DFT results

## cleavage of the Si–C bond in Si(OH)2F-CH2SiH3 (model cluster for SiC or SiCO) by aqueous F⁻, explicit solvation by 3 further H2O, 1 mol dm⁻³ etchant, by an associative mechanism
ωB97M-V/SMD//B3LYP-D4 results
remark: this method missed its lab check
ΔE_el(separated reactants → reactant complex): -61.6 kJ mol⁻¹
relative electronic energy of TS1 (Si–F bond forming, separated reactants = 0): -44.9 kJ mol⁻¹
ΔE_el(separated reactants → intermediate adduct): -65.6 kJ mol⁻¹
electronic energy ΔE_el of the second TS (H transfer with rupture of the Si–C bond) referenced to the infinitely separated reactants: 77.0 kJ mol⁻¹
electronic energy of the post-reaction complex with respect to the separated reactants: -155.2 kJ mol⁻¹